{"compound": "GeScBiSe2Te2", "space_group": "Pmm2", "method": "revTPSS", "remark": "doubtful", "density of states within about 0.4 eV of the Fermi level [states/eV per atom]": 0.109}
{"compound": "TaNiSi", "space_group": "F-43m", "method": "DFT (PBEsol)", "density of states within about 0.4 eV of the Fermi level [states/eV per atom]": 0.684}
{"compound": "Au3CdSn", "space_group": "P3m1", "method": "DFT (PBEsol)", "density of states within about 0.4 eV of the Fermi level [states/eV per atom]": 0.302}
{"compound": "Zr2Ir", "space_group": "I4/mcm", "system": "Si-on-Ir substitution, 1 in 8", "method": "DFT (r2SCAN)", "density of states within about 0.4 eV of the Fermi level [states/eV per atom]": 1.079}
{"compound": "Si4Ge3C", "space_group": "Pm", "method": "GFN1-xTB (tight binding)", "density of states within about 0.4 eV of the Fermi level [states/eV per atom]": 0.225, "energy of mixing from SiGe and SiC in the Ama2 structure [meV/atom]": 38.43}
{"compound": "NbSi3C4", "space_group": "P3m1", "system": "neutral C vacancy defect (site 2 of 4), 32-atom cell", "method": "DFT (r2SCAN)", "density of states within about 0.4 eV of the Fermi level [states/eV per atom]": 0.281}
{"compound": "HfSeTe", "system": "two-dimensional (2D) nanosheet", "method": "DFT (PBE)", "density of states within about 0.4 eV of the Fermi level [states/eV per atom]": 0.199}
{"compound": "Hf3TaNb2N6", "space_group": "P3m1", "system": "neutral Hf vacancy defect (site 3 of 3), 48-atom cell", "method": "DFT (r2SCAN)", "density of states within about 0.4 eV of the Fermi level [states/eV per atom]": 0.204}
{"compound": "rutile-type iridium(IV) oxide", "system": "Sb-on-Ir substitution, 1 in 8", "method": "DFT (PBE)", "density of states within about 0.4 eV of the Fermi level [states/eV per atom]": 0.446}
{"compound": "tungsten monocarbide", "space_group": "R3m", "system": "neutral C vacancy defect (site 1 of 2), 28-atom cell", "method": "rev-vdW-DF2", "density of states within about 0.4 eV of the Fermi level [states/eV per atom]": 0.419}
{"compound": "SnGe7Si2", "space_group": "Cm", "method": "DFT (PBE)", "density of states within about 0.4 eV of the Fermi level [states/eV per atom]": 0.061}
{"compound": "beta-MnO2", "space_group": "P42/mnm", "system": "Sn substituting for Mn, 1 in 8", "method": "DFT (PBEsol)", "density of states within about 0.4 eV of the Fermi level [states/eV per atom]": 0.201, "spin polarisation near the Fermi level [%]": 7.10, "net spin moment of the cell [μB]": 2.885, "largest spin moment on one atom [μB]": 2.228}